Calculations on CaHPO4 in Cc with DFT (PBEsol) yield a net magnetic moment of 0.00 μB/atom.

With r2SCAN meta-GGA, we obtain for the (11-21) facet of Cu1 La3 S7 Si1 in P63 a surface energy of 0.77 J/m2.

Calculations on RbMgF3 (rubidium magnesium trifluoride) in P63/mmc with r2SCAN meta-GGA yield a formation energy of -3.46 eV/atom.

Calculations on Ca(N3)2 (calcium diazide) in Fddd with r2SCAN meta-GGA yield a net magnetic moment of 0.00 μB/atom.